Simulation summary

When Zr3GeO8 (P-43m) is calculated with HSE06 hybrid DFT, the calculated smallest direct gap is 5.795 eV, the shear modulus (Hill average) is 101.1 GPa, the Young's modulus (Hill average) is 266.0 GPa, the elastic constant C11 is 407.1 GPa, the elastic constant C12 is 157.4 GPa and the elastic constant C44 is 87.71 GPa.
We ran MS-PBEl on BaSe (R3m) and found that its calculated smallest direct gap is 2.797 eV. Experimentally, BaSe (phase not stated) has a smallest direct gap of 3.66 eV (2 K, at X).